HSE06 on r²SCAN geometries gives an In atom (bonded to 5 O; 3.51 Å from the defect) at an O vacancy (charge 0; the missing O was bonded to 3 In; nearest metals In at 1.6 Å, In at 2.0 Å, In at 2.4 Å, Zn at 3.1 Å and In at 3.5 Å) in amorphous In-Zn oxide (In:Zn = 2:1) (remark: such values missed their lab check, which had only other elements; a learned potential made the glass) a quadrupole coupling C_Q of ¹¹⁵In of -212 MHz.
r²SCAN gives Ca on Zr's site next to Nb on Zr's site in monoclinic ZrO2 (P21/c) (in its lowest form at each charge) (remark: the pair may not be bound; the supercell may bias an open shell's anisotropy; not checked against measurements) a lowest principal value of the elastic dipole (positive if it expands the crystal) (charge -3, Fermi level at the valence band top) of 6.2 eV, a middle principal value of the elastic dipole (positive if it expands the crystal) (charge -3, Fermi level at the valence band top) of 9.2 eV and a highest principal value of the elastic dipole (positive if it expands the crystal) (charge -3, Fermi level at the valence band top) of 20.9 eV.
r²SCAN gives an O atom (bonded to 1 Ga and 2 Zn; 3.57 Å from the defect) at an O vacancy holding two H (charge +2; as one H on metal and a hydroxyl; the missing O was bonded to 2 Ga and 1 Zn; nearest metals Ga at 1.8 Å, Ga at 1.9 Å, Zn at 2.6 Å, Zn at 3.2 Å and Ga at 3.4 Å) in amorphous multicomponent oxide with In, Ga and Zn cations in a mole ratio of 1:3:6 (remark: such values missed their lab check; a learned potential made the glass) a quadrupole coupling C_Q of ¹⁷O of 4.43 MHz and a field-gradient asymmetry η of 0.20.
harmonic transition-state theory on RPBE//rev-vdW-DF2 predicts that AlH2(C5H5)(ads) → AlH(C5H5)(ads) + H(ads) on RhAl(110) with mixed Al/Rh termination (remark: an adsorbate's ring lies on the surface, and has nearly left its metal) has a log10 of the forward rate constant in s⁻¹ (200 °C) of 12.7, a log10 of the forward rate constant in s⁻¹ (300 °C) of 12.8, a log10 of the forward rate constant in s⁻¹ (400 °C) of 12.8 and a log10 of the backward rate constant in s⁻¹ (300 °C, per site at unit coverages) of 12.5.
r²SCAN+rVV10 predicts that interstitial Au in 2H-MoTe2 (P63/mmc) (remark: the spin is unsure; a lower state may be missing) has a unpaired electrons (charge +1) of 0.0, a unpaired electrons (charge 0) of 1, a unpaired electrons (charge -1) of 0.0 and a local moment on the Au atom (charge 0, in its PAW sphere) of 0.09 μB.
r²SCAN predicts that an unbroken Si–Si bond near the interface of SiO2 with relaxed Si0.25Ge0.75(001) (0.4 Å into the Si0.25Ge0.75 from interface 1, at a site bonded to 1 Ge + 1 O + 2 Si, Fermi level at the VBM of Si0.25Ge0.75) (remark: one site in one model; not checked against measurements) has a formation energy from the neutral site as built (charge 0) of 0.00 eV.
rev-vdW-DF2 predicts that the reaction SiI* + H* → HI* + Si* on Si/Ti-terminated Ti5Si3(0001) (remark: this method missed its lab check; the program warned about an electronic state; a much lower path may exist; the path's real top is probably higher; only an estimate, as no saddle converged) has an activation barrier from the separately adsorbed reactants of 2.66 eV.
r²SCAN ΔSCF gives the nearest metal to an H on metal at an O vacancy holding two H (charge +2) in amorphous multicomponent oxide with In, Ga and Zn cations in a mole ratio of 3:1:1 (remark: not checked against measurements; a learned potential made the glass) a scatter (1σ) of the core-level In 3d binding-energy shift (over 4 sites where that is In) of 0.24 eV.